Calculated properties

compound, case, theory, remark, deuterium kinetic isotope effect (k_H/k_D) on the forward rate constant at 125 °C, deuterium kinetic isotope effect (k_H/k_D) on the forward rate constant at 400 °C, hydrogen/deuterium rate ratio of the back reaction at 125 °C, hydrogen/deuterium rate ratio of the back reaction at 400 °C
Ga dangling bond back-bonded to three N atoms near the interface of SiO2 on the polar faces of GaN, "0.7 Å into the GaN from interface 1, the Ga face, (0001), of GaN against SiO2, total charge +1, reaction: Ga-H + H on an anion → bare Ga + H2", r2SCAN + harmonic transition-state theory, "one path at one site in one model; only H's modes are counted, with one too many at the saddle; no tunnelling; not checked against measurements", 1.9, 1.4, 1.3, 1.2